[EV93] orthorhombic CsMg3CdSb3 (space group Pmm2): effective mass of electrons = 0.25 m_e
[PET-MAD-S 1.6 (machine-learned potential)] orthorhombic V5AgC2 (space group Immm) (remark: without LO-TO splitting): highest phonon wavenumber at q = 0 (without LO–TO splitting) = 667 1/cm
[HSE06 hybrid DFT] trigonal barium zincate (BaZnO2) (space group P3_121): computed VBM–CBM gap = 3.96 eV
[DFT-LDA] orthorhombic copper(I) dicyanamide (CuC2N3) (space group Pnma): computed min. direct gap = 2.806 eV
[r2SCAN meta-GGA] tetragonal Rb2CdTiO4 (space group I-4), at the lattice parameters of K2CdTiO4: c33 = 52.78 GPa, c44 = 13.79 GPa, Poisson's ratio (Voigt–Reuss–Hill average) = 0.429, longitudinal acoustic velocity (polycrystalline average) = 3.975 km/s, polycrystalline shear wave velocity = 1.400 km/s, Debye temperature from elastic constants = 183.1 K
[HSE06 hybrid DFT] NbAsO5 (space group P4/nmm): computed VBM–CBM gap = 5.10 eV
[DFT (PBEsol)] orthorhombic Ti3IrPd2Ge2Si (space group Amm2): heat of formation = -0.82 eV/atom
[r2SCAN+D3(BJ)] orthorhombic Si2H6Cl5SeTa (space group Cmc2_1): hole eff. mass (directional harmonic avg.) = 4.342 m_e
[PET-OMat-S (machine-learned potential)] hexagonal YPd2Al3 (space group P6/mmm): frequency of the lowest Γ-point optical mode (negative values denote imaginary frequencies) = 97.96 1/cm
[WC] monoclinic MgAg2SiS2TeSe (space group Cc): effective mass of electrons = 0.60 m_e
[MS0] monoclinic C9H9ClO3 (space group P2_1), pressure: 1.5 GPa: hole eff. mass (directional harmonic avg.) = 2.110 m_e
[MEAM (force field)] monoclinic MnFe4 (space group C2/m), (001) plane strained biaxially by +3.6%: elastic strain energy = 28.91 meV/atom, half-trace of the in-plane stress tensor (compression negative) = 10.19 GPa
[r2SCAN meta-GGA] tetragonal dizirconium silicide (Zr2Si) (space group I4/mmm): heat of formation = -0.74 eV/atom [experiment: Zr2Si (I4/mcm): formation enthalpy -210 kJ/mol (298 K)]
[r2SCAN meta-GGA] tetragonal Nb2MoPt (space group P4/mmm): heat of formation = -0.35 eV/atom
[LAK] TiNi2Ga (space group P4/mmm), -0.8% biaxial strain in the (001) plane: electronic DOS in a window of about ±0.2 eV centered on the Fermi energy = 0.714 states/eV per atom, average band velocity magnitude at EF = 3.083 10⁵ m/s
[r2SCAN-L] orthorhombic NbMoAuAl5 (space group Pmm2): cell volume per atom = 15.6 A^3/atom
[HSE06 hybrid DFT] orthorhombic Cu2Ag3Sn (space group Cmmm): electronic DOS in a window of about ±0.2 eV centered on the Fermi energy = 0.256 states/eV per atom
[LAK] CsCrSO6 (space group P312), on the lattice of CsMoSO6: largest on-site spin moment = 1.453 μB
[DFT (PBEsol)] In6MoO12 (space group R-3): cell volume per atom = 12.2 A^3/atom
[PET-MAD-S 1.6 (machine-learned potential)] BaAgCuSb2 (space group P4/nmm): frequency of the lowest Γ-point optical mode (negative values denote imaginary frequencies) = 33.92 1/cm
[evGW@r2SCAN] monoclinic Sr3WS6 (space group C2/m): onset of the high-absorption region (α ≥ 10/μm) = 1.838 eV, reflectance at 589 nm = 42.12 %, real refractive index (589 nm) = 4.028, optical constant k at λ = 589 nm = 1.599, real refractive index (193 nm) = 2.501, optical constant k at λ = 193 nm = 1.217
[SevenNet-0 (machine-learned potential)] LiLa2OsO6 (space group P21/c): heat of formation = -2.50 eV/atom
[r2SCAN meta-GGA] rhombohedral SnGeSc4Se8 (space group R3m): effective mass of electrons = 0.91 m_e
[DFT (PBEsol)] cubic CdRhTe (space group F-43m): frequency of the lowest Γ-point optical mode (negative values denote imaginary frequencies) = 123.0 1/cm
[HSE06+D3] monoclinic C2H4P4 (space group Cc): computed VBM–CBM gap = 3.10 eV
[SevenNet-0 (machine-learned potential)] cubic Ta6WSi (space group Pm-3): heat of formation = -0.21 eV/atom
[BLYP] trigonal RbFeO6I (space group P312): largest on-site spin moment = 1.655 μB
[HSE06+D3] SiH3F (space group P21/c), +0.75% shear strain between [001] and [010]: effective mass of electrons = 0.98 m_e
[TM] orthorhombic MnPt2 (space group Pnma): net spin moment = 0.00 Bohr magnetons per atom
[DFT-LDA] tetragonal Ba2NiF6 (space group I4/mmm): net spin moment = 0.22 Bohr magnetons per atom
[r2SCAN meta-GGA] hexagonal CuCoS2 (space group P6_3/mmc): cell volume per atom = 16.0 A^3/atom
[r2SCAN meta-GGA] Zn4SSePo2 (space group I-42m), +1% uniaxial strain along [110]: cell volume per atom = 26.1 A^3/atom